Computed values

## 2×1-reconstructed Si(001), otherwise H-terminated, reaction C2H4(g) → C2H4* (addition to dangling bonds; one C atom bonds to each site) at the two atoms of one dimer (bare Si and bare Si), 2.36 nm² cell
transition-state theory on HSE06-D3(BJ)//r²SCAN+rVV10 results
remark: r2SCAN+rVV10 missed its lab check on barriers
log10 of the gas-surface reaction rate in s⁻¹ per free site at a reactant gas pressure of 1 Torr and 800 °C: 4.4
log10 of the gas-surface reaction rate in s⁻¹ per free site at a reactant gas pressure of 1 Torr and 1000 °C: 4.1
log10 k_ads→TS (k in s⁻¹) at 400 °C: 11.6
log10 k_ads→TS (k in s⁻¹) at 600 °C: 11.8
log10 k_ads→TS (k in s⁻¹) at 800 °C: 11.9
log10 k_ads→TS (k in s⁻¹) at 1000 °C: 12.0

## α-cristobalite SiO2(101) with 4.9 single silanols per nm², reaction O-BCl2* + H → O-BCl* + HCl (ligand's removal by a hydrogen atom; following O-H* + BCl3 → O-BCl2* + HCl; the grafted B is bonded to one O of the surface), 1.63 nm² cell
transition-state theory on RPBE//r²SCAN+rVV10 results
remark: not checked against measurements
log10 of the gas-surface reaction rate in s⁻¹ per free site at a reactant gas pressure of 1 Torr and 100 °C: -5.3
log10 of the gas-surface reaction rate in s⁻¹ per free site at a reactant gas pressure of 1 Torr and 200 °C: -3.0
log10 of the gas-surface reaction rate in s⁻¹ per free site at a reactant gas pressure of 1 Torr and 300 °C: -1.5
log10 of the gas-surface reaction rate in s⁻¹ per free site at a reactant gas pressure of 1 Torr and 400 °C: -0.5

## clean Ge(001)-(2×1) surface with Si as the topmost atomic layer, reaction SiHCl3(g) → SiHCl2* + Cl* (dissociative adsorption; the two halves go to facing atoms of two dimer rows) at whichever two nearby dimer atoms give the lowest path (bare Si and bare Si), 2.56 nm² cell
transition-state theory on rev-vdW-DF2//r²SCAN+rVV10 results
remark: r2SCAN+rVV10 missed its lab check on barriers; a barrierless path may exist
log10 of the gas-surface reaction rate in s⁻¹ per free site at a reactant gas pressure of 1 Torr and 300 °C: 2.3
log10 of the gas-surface reaction rate in s⁻¹ per free site at a reactant gas pressure of 1 Torr and 400 °C: 2.2
log10 of the gas-surface reaction rate in s⁻¹ per free site at a reactant gas pressure of 1 Torr and 500 °C: 2.1
log10 k_ads→TS (k in s⁻¹) at 300 °C: 10.4
log10 k_ads→TS (k in s⁻¹) at 400 °C: 10.7
log10 k_ads→TS (k in s⁻¹) at 500 °C: 10.9